Computed values

According to r2SCAN+rVV10, a surface Ti atom (bonded to 10 Si; 2.1 Å below the surface's top heavy atom; one of 4 alike) of bare TiSi2 (001) substrate (C54 phase) (remark: the thin slab distorts; the surface is metastable, as it has a lower form) has a length of the shortest titanium–silicon bond of 2.61 angstrom and a Ti-Si bond length (max) of 2.78 angstrom.